substitutional P on Si site 2 (2 Ge and 2 Si neighbors) in layer 3 of the a-Ti0.50(Si,Ge)0.50/Si0.5Ge0.5 interface (sample 12) | a tunnelling model on r2SCAN (our DFT code, unrelaxed) | log10(contact resistivity in ohm-cm²) -9.46
interstitial carbon occupying a film void with no near neighbours (site 2) in model 3 of the amorphous Ti0.33Si0.67-on-silicon contact | PET-MAD (a learned potential, unrelaxed) | segregation energy relative to the bulk 0.983 eV
Sb migration along the O-Si⁴⁺-O path at the Si(111)/SiO2 interface (model D, around site 24, Si-O-Si angles 145° and 134°) | PET-MAD (a learned potential) | defect formation energy relative to the atom in c-Si 3.81 eV | reaction energy of the hop 1.37 eV
Se impurity with 1 titanium and 7 silicon neighbours in a cavity of the amorphous Ti0.50Si0.50 overlayer contacting the Si substrate (site 1 of wide sample 6) | PET-MAD (a learned potential, unrelaxed) | segregation energy relative to the bulk 1.28 eV
a Σ13(320) grain boundary in Mo with C in hole 1 and C in hole 2 and C for its tight atom | PET-MAD (a learned potential) | segregation energy per defect -1.57 eV | grain-boundary energy γ_GB -0.419 J m-2 | volume expansion per unit boundary area 0.518 Å
O/Be(0001) | RPA (VASP) | differential adsorption energy of oxygen on going from 1/2 to 1 monolayer -1.39 eV
Σ5(310) GB in cobalt (second configuration) containing sulfur and boron interstitials at sites 1 and 2 respectively | PET-OMATPES (a learned potential) | segregation energy per defect -1.61 eV | grain-boundary energy γ_GB -0.874 J m-2 | volume expansion per unit boundary area 1.18 Å
N-segregated Σ11(113) GB of Co (2× cell, interstitial position 1) | DFT (r2SCAN) | segregation energy per defect -0.659 eV | grain-boundary energy γ_GB 0.0401 J m-2 | volume expansion per unit boundary area 0.222 Å | RA product 0.6669 fΩ m²